Calculated properties

hydroxylated monoclinic HfO2(-111), with 2.3 terminal OH and 2.3 bridging OH per nm², C atom (in C6H17HfN2; bonded to 3 H and C; one of 2 alike) of the adsorbed product of the step O-Hf(NEtMe)3* → O-HfH(NEtMe)2* + MeN=CHMe (earlier: Hf(NEtMe)4 binds at O-H and loses NEtMe as HNEtMe), coverage 0.76 per nm² by PBEsol ΔSCF on r²SCAN+rVV10 geometries (remark: its lab check passed, but had no case like this; the product may have lower forms) -> core-level C 1s binding energy (from the vacuum level of the adsorbate-free surface, calibrated to one measured line) 289.97 eV
one carbon atom incorporated substitutionally on the silicon sublattice of TiSi2 (C54 phase) 0.5 Å below the Si/Ti-terminated (131) surface, axis convention a < b < c by rev-vdW-DF2 (remark: a host atom moved far off its site) -> height of C above the clean surface's top atoms -1.02 Å, displacement of C from the lattice site 0.48 Å, distance from C to the nearest Si 1.90 Å, distance from C to the nearest Ti 2.07 Å, Bader charge of C -1.79 e, largest displacement of a host atom 1.25 Å
Σ3 (110) twist grain boundary in CsCl-type IrAl by RPBE (remark: not checked against measurements) -> work of separation 2.60 J/m²
gas-phase dissociative electron attachment e⁻ + Mn(MeCp)(CO)2 → Mn(MeCp)(CO)⁻ + CO by B2GP-PLYP-D3(BJ)//ωB97X-D3(BJ) (remark: not checked against measurements; a ground state's spin is unsure; spin-contaminated) -> thermochemical threshold energy at 0 K 1.27 eV
layered hexagonal (held flat) GaN with Sc on 25% of the cation sites, clamped to the wurtzite phase's (0001) plane at -3% biaxial strain, one quasi-random Ga36Sc12N48 cell by r²SCAN+rVV10 -> effective coordination number of Ga 3.1, mean bond length of Ga 1.831 Å, effective coordination number of Sc 3.9, mean bond length of Sc 2.031 Å, effective coordination number of N 3.1, mean bond length of N 1.865 Å
WF6 adsorbed on bare β-Mo2N(001), coverage 0.69 per nm², intact by r²SCAN+rVV10 (remark: the surface is metastable, as it has a lower form) -> net Bader charge on the adsorbate -1.37 e, work function change on adsorption 1.11 eV
wurtzite CdSe (space group P63mc), Y on Cd's site by HSE (remark: a further charge may be stable; this method missed its lab check) -> highest stable charge 1 e, lowest stable charge 0.00 e
AlMe2Cl adsorbed on fluorinated bixbyite Y2O3(111), with 9.3 F per nm², undissociated, 0.52 molecules/nm² by HSE06-D3//r²SCAN+rVV10 (remark: not checked against measurements; one of several forms of this termination; counts from the monomer, though the vapour can be largely dimers) -> adsorption energy (negative if bound) -2.78 eV
low-density a-InGaZnO4 model with ρ = 4.75 g·cm⁻³, Ga atom (neighbours O at 1.81, 1.85 and 1.87 Å; H at 1.62 Å; nearest metal Zn at 2.71 Å; 1.62 Å from the defect) at an O vacancy holding two H (charge +2; as one H on metal and a hydroxyl; the missing O was bonded to 2 In and 1 Ga; nearest metals Ga at 1.7 Å, In at 2.0 Å, In at 2.3 Å, In at 3.6 Å and Zn at 4.6 Å) by HSE06 on r²SCAN geometries (remark: such values missed their lab check; a learned potential made the glass) -> quadrupole coupling C_Q of ⁷¹Ga 12.7 MHz, field-gradient asymmetry η 0.82
Al2BaSi2 (space group Cmcm, #63), structure optimized with r2SCAN, axes chosen so that b > c > a by LAK -> ballistic conductance per area (across the (111) plane) 0.121 ×10¹⁵ S/m²
loss of NH2 from HfCl(NH2)2 to give HfCl(NH2) in the gas phase by PBE0-D3(BJ)//ωB97X-D3(BJ) (remark: not checked against measurements; the spin-orbit correction may lower a closed shell slightly too much) -> bond dissociation energy at 0 K 4.48 eV
an interstitial O2 molecule in amorphous In-Ga-Zn oxide (In:Ga:Zn = 3:2:1), at a site beside a void where it rests at charge 0 as a triplet O2 molecule, with O bonded to no metal, and O bonded to no metal by HSE (remark: a learned potential made the glass; not checked against measurements, and a related check on crystals missed; one site in one model; includes a lasting rearrangement of the glass) -> transition level below conduction band (0/-2) 0.03 eV, transition level below conduction band (-1/-2) 0.29 eV
the gas-phase dissociative ionization e⁻ + Te(iPr)Cl → Te(iPr) + Cl⁺ + 2 e⁻ by ωB97M-V//ωB97X-D3(BJ) (remark: not checked against measurements; a structure keeps a stray imaginary mode) -> thermochemical threshold energy at 0 K 15.66 eV
amorphous multicomponent oxide with In, Ga and Zn cations in a mole ratio of 5:1:6, O atom (bonded to 2 In and 2 Zn; 2.60 Å from the defect) at interstitial H (charge +1; as a hydroxyl; nearest metals Zn at 2.5 Å, In at 2.6 Å, In at 2.7 Å, In at 3.1 Å and Ga at 3.2 Å) by HSE06 on r²SCAN geometries (remark: such values missed their lab check; a learned potential made the glass) -> quadrupole coupling C_Q of ¹⁷O 4.50 MHz
gas-phase adduct of RuCl2(CO)2 with NH3 preceding oxidative addition to form RuH(NH2)Cl2(CO)2, multiplicity = 1 by ωB97X-D3(BJ) -> entropy at 298 K and 1 bar relative to the separated reactants -142.7 J/(mol K), total Hirshfeld charge on the first reactant's atoms -0.25 e
am-SiO2 with a surface concentration of 4.1 Si-CH3 moieties per nm², Si atom (in Cl3Si; bonded to 3 Cl, and to O of the surface) of reacted SiCl4 (split into Cl3Si (on O) and Cl (on Si)), surface coverage 0.69 nm⁻² by r²SCAN on r²SCAN+rVV10 geometries (remark: one small patch, and a learned potential made the glass; other products may be lower) -> Bader charge of Si (ground state) 3.01 e, Bader charge of Si (with the core hole, counting its charge) 2.68 e, adsorbate's gain of Bader electrons with the core hole (which overstates the charge transfer) 0.24
AlMe3 adsorbed on bare tetragonal W2N(001), of the β-Mo2N type, undissociated, 0.68 molecules/nm² by r²SCAN+rVV10 (remark: the surface is metastable, as it has a lower form) -> shortest bond from adsorbate Al to surface W 2.56 Å, shortest bond from adsorbate C to surface W 2.31 Å, largest change in Al-C bond length on adsorption 0.294 Å, largest change in C-H bond length on adsorption 0.026 Å
the gas-phase ion-pair formation e⁻ + TaCl2Br → TaClBr⁺ + Cl⁻ + e⁻ by B2GP-PLYP-D3(BJ)//ωB97X-D3(BJ) (remark: not checked against measurements; a ground state's spin is unsure) -> thermochemical threshold energy at 0 K 8.85 eV
V_O in a stack of (001) m-HfO2 between (111) TiN electrodes, mixed Hf/Ti site (2 Hf, 1 Ti), 2.1 Å from the electrode's outermost plane at interface 1, 6.3×10¹³ cm⁻² by r²SCAN (remark: one site in one model; not checked against measurements) -> formation energy at the electrode's Fermi level (against O2 molecules) 5.99 eV, scavenging energy to move this site's O into the electrode (negative if favourable) (on an inner site of the electrode's N, which is pushed towards the interface or into it) 5.92 eV, scavenging energy to move this site's O into the electrode (negative if favourable) (in a vacancy of N that the electrode already has) 1.15 eV, energy to move this site's O to the nearer interface (negative if favourable) 0.65 eV
Ta2O5 (amorphous), reaction Ta-O + HF → Ta-F + H-O of one molecule with one Ta-O bond, breaking one 2.01 Å bond, chosen for its low saddle-point energy, between an attacked Ta with 5 O ligands and a leaving O linking 3 Ta at 100° and 141° to the bond by r²SCAN+rVV10 (remark: a learned potential made the glass) -> zero-point correction to the energy of the molecule beside the bond before it reacts (relative to the free gas and the empty glass) 0.05 eV
Y on the Hf sublattice at the 180° domain boundary on (100) in polar orthorhombic HfO2 (Pca2_1, No. 29), unflipped tetragonal distortion, zero polar-layer shift across the wall, q = -1, defect at x = 0, y = 0, z = 0 of the nonpolar parent cell, areal density 1/(51 Å²) on the wall, wall migration with oxygen remaining in the same tetrahedral hole by r²SCAN+rVV10 (remark: not checked against measurements; the fixed cell favours places midway through a step; depends on the cell's width; uncorrected for its images' field, which can attract the wall) -> barrier for the wall to step through the defect (easier direction) 0.054 eV, barrier for the wall to step through the defect (harder direction) 0.055 eV, highest overall climb for the wall to pass the defect (easier direction) 0.386 eV, highest overall climb for the wall to pass the defect (harder direction) 0.390 eV
borosilicate glass with an atomic ratio B:Si = 4:15 (modeled as Si30B8O72), reaction B-O + HF → B-F + H-O of one molecule with one B-O bond, for one 1.37 Å B–O bond chosen for a low-energy transition state, attacked B bonded to 3 O, leaving O bonded to 1 B and 1 Si with a bond angle of 125° by r²SCAN+rVV10 (remark: the glass is a bond-switching model; the attacked bond doesn't fully break) -> zero-point correction to the transition-state energy (relative to the free gas and the empty glass) -0.02 eV, zero-point correction to the reaction energy (from the free gas and the empty glass) 0.09 eV
Sc-substituted wurtzite AlN (27.1% cation-site substitution), (0001) film, equibiaxial strain +1%, one SQS realization, cell contents Al35Sc13N48 by r²SCAN (remark: the same calculation in r2SCAN+rVV10 missed its lab check) -> optical permittivity perpendicular to c 4.84, optical permittivity along c 5.06
SiF2I2* → SiFI2* + F* on the Si-terminated tetragonal MoSi2(112) surface by harmonic transition-state theory on optB88-vdW//rev-vdW-DF2 (remark: the same calculation in rev-vdW-DF2 missed its lab check on barriers) -> log10 of the forward rate constant in s⁻¹ (200 °C) 4.7, log10 of the forward rate constant in s⁻¹ (300 °C) 6.1, log10 of the forward rate constant in s⁻¹ (400 °C) 7.2, log10 of the backward rate constant in s⁻¹ (300 °C, per site at unit coverages) -4.6, log10 of the reaction probability per collision from the gas (300 °C) -5.5
elementary step MoO((CH3)3CN)* → Mo((CH3)3CN)* + O* over Mo(321) by optB88-vdW//rev-vdW-DF2 (remark: this method puts whole depositions too far uphill) -> reaction energy (each species adsorbed separately) 0.11 eV
clean Si(001)-2×1, band of the Si-H stretch of SiH bonded to Ge and two Si (one mode per cell) at the reacting site after the step Si2H6(g) → Si2H5* + H* (at the two atoms of one dimer (bare Si and bare Ge)), 2.4 nm² cell by GGA-PBEsol (remark: the product may have lower forms) -> harmonic wavenumber 2089 cm-1
C2H5* dissociation to CH3* + CH2* on Mo3Si(110)-Si by optB88-vdW//rev-vdW-DF2 (remark: not checked against measurements) -> reaction energy (each species adsorbed separately) 0.30 eV
GaN(10-10), with one F on each top Ga and one H on each top N, etch step *GaF + *N + HF(g) + H2O(g) → *GaF-F + *N-H + H2O(g) (HF splitting its H-F bond over GaF and N, with H2O as the proton's relay), surface area of 0.99 nm² per cell by rev-vdW-DF2//r²SCAN+rVV10 (remark: not checked against measurements) -> activation barrier (from the adsorbed state) 2.38 eV, transition-state energy (relative to the separated reactants) 1.21 eV, reverse barrier (from the adsorbed products) 0.10 eV
acetic acid adsorbed on a free sheet of graphene, undissociated, 0.77 molecules/nm² by r²SCAN+rVV10 -> net Bader charge on the adsorbate -0.01 e, work function change on adsorption -0.05 eV
H⁻ + HfF2⁺ ion-pair channel of gas-phase HfHF2 under electron impact by CCSD(T)//ωB97X-D3(BJ) (remark: not checked against measurements) -> thermochemical threshold energy at 0 K 9.94 eV
Ga5Mg2 (space group I4/mmm, #139), r²SCAN geometry by HSE06 + Boltzmann transport with a constant relaxation time (remark: the same calculation in r2SCAN missed its lab check on Hall coefficients for a constant mean free path; a component's sign depends on the scattering that is assumed) -> ordinary weak-field Hall coefficient at 295 K (negative if electron-like) (field along a) 5.25 ×10⁻¹⁰ m³/C, ordinary weak-field Hall coefficient at 295 K (negative if electron-like) (field along c) 1.42 ×10⁻¹⁰ m³/C, ordinary weak-field Hall coefficient at 295 K (negative if electron-like) (averaged over directions) 3.98 ×10⁻¹⁰ m³/C
interstitial H atom near the interface of Al2O3 with Al0.25Ga0.75N(0001), 1.4 Å into the amorphous Al2O3 from interface 1, the Ga face, (0001), of Al0.25Ga0.75N against Al2O3, bonded to 1 H at charge +1, bonded to 1 Al + 1 Ga at charge -1, Fermi level at the VBM of Al0.25Ga0.75N, against H2 molecules by HISS (remark: one site in one model; its depth differs with its charge; not checked against measurements) -> formation energy (charge -1) 4.65 eV